Computed values

GaN (space group P6_3mc, #186), PKA on the N sublattice, B4 (wurtzite) structure, knock-on atom with 4 bonds to Ga, 192-atom box at 0 K, knock-on direction [-1 0.57 0.43 0.55], 33° from aiming at a first neighbour, Ga atom at forward distance 1.6 Å and lateral offset 1.1 Å, one simulation with 17.2 eV initial kinetic energy
functional: HSE06 on r²SCAN geometries
remark: not checked against measurements
trajectory maximum of E_pot − E_pot(perfect crystal): 13.99 eV

NbB2 (space group P6/mmm, #191), chlorine trapped by the boron vacancy, nearest neighbors of Cl: 1 B
functional: RPBE on rescaled r²SCAN geometries
remark: not checked against measurements; the real crystal is probably full of vacancies, unlike this ideal one; the small cell strains the interstitial, raising its energy
binding energy of interstitial chlorine to the vacancy excluding ZPE (positive for attraction): 3.23 eV
energy released when the vacancy captures an interstitial Cl atom (positive if exothermic, with r²SCAN zero-point correction): 3.27 eV